{"compound": "Lu2(NO2)Cl5", "space_group": "P1", "method": "HSE06", "computed E_g (direct) [eV]": 4.66}